Calculated properties

SrCa2ZnN [Pmmm], Na substituting for Sr, 1 in 6
functional: MACE-MPA-0 (machine-learned potential)
substitution energy: 0.79 eV

D019 Ir3W, copper on the iridium site, substituted fraction x = 1/18
functional: PET-MAD-S 1.6 (machine-learned potential)
substitution energy: 1.03 eV

Mg4HfSnO8 [F-43m], In substituting for Sn, 1 in 4
functional: MS-PBEl
remark: doubtful: it includes the strain energy of another functional's geometry
substitution energy: 2.50 eV

Nb2Ru6B [Fm-3m], W substituting for Nb, 1 in 8
functional: r2SCAN+SOC
substitution energy: 0.90 eV

MgYCu [Pbcm], Au substituting for Mg, 1 in 8
functional: hybrid DFT (HSE06)
substitution energy: -1.23 eV

ferroelectric orthorhombic hafnium dioxide, calcium on the hafnium site, substituted fraction x = 1/8
functional: optB88-vdW
remark: doubtful: it includes the strain energy of another functional's geometry
substitution energy: 6.37 eV

D019 Co3Mo, manganese on the molybdenum site, substituted fraction x = 1/6
functional: DFT (r2SCAN)
substitution energy: 0.21 eV

PdCa4N2 [No. 63], strontium on the calcium site (4-fold site), substituted fraction x = 1/16
functional: hybrid DFT (HSE06)
substitution energy: 0.19 eV

SO3 [P21/c], Nb substituting for S, 1 in 8
functional: OFR2
remark: doubtful: it includes the strain energy of another functional's geometry
substitution energy: -3.58 eV

A15 AuV3 [No. 223], indium on the gold site, substituted fraction x = 1/8
functional: hybrid DFT (HSE06)
substitution energy: 0.48 eV

tetragonal perovskite lead titanium oxide, iridium on the lead site, substituted fraction x = 1/8
functional: DFT (r2SCAN)
remark: doubtful: the run may have ended in a false, metastable or unconverged electronic or spin state
substitution energy: 3.98 eV

FeZn2Al6 [P31m], Mg substituting for Zn, 1 in 12
functional: r2SCAN+SOC
remark: doubtful: it includes the strain energy of another functional's geometry
substitution energy: 0.86 eV